Computed values

V₄GeSiN₂ [P6̄m2], (112̄0)-oriented surface, 4.4 Å thick film by DFT (PBEsol) => surface energy σ 2.20 J m⁻²
VMgO₃ [Cmcm], (110)-oriented surface, 9.3 Å thick film by PBEsol+SOC (remark: doubtful: it includes the strain energy of another functional's geometry) => surface energy σ 1.21 J m⁻²
ordered InP₀.₅Sb₀.₅ [Cm], (010)-oriented surface, 4.4 Å thick film by DFT (PBEsol) => surface energy σ 0.42 J m⁻²
Zn₈Pt₂Mn [Immm], (001)-oriented surface, 10.5 Å thick film by DFT (PBEsol) (remark: not the ground state) => surface energy σ 1.61 J m⁻²